DFT results

Within HSE06, Ca on Ga's site next to interstitial F in wurtzite GaN [P63mc] (charge -1, spin 1/2, about C1 symmetry, nucleus: N with 3 Ga at 1.89 to 2.04 Å and 1 Ca at 2.40 Å, with the most spin) is found to have a p-projected spin magnetization within the atom's PAW sphere of 0.524 electrons. The (B_Al–Nᵢ) defect complex in AlN (charge 0, spin 1/2, about Cs symmetry, nucleus: N with 1 N at 1.36 Å and 3 Al at 1.88 to 1.94 Å, 1.36 Å from the atom with the most spin) was studied in HSE06, where its p-projected spin magnetization within the atom's PAW sphere equals 0.156 electrons.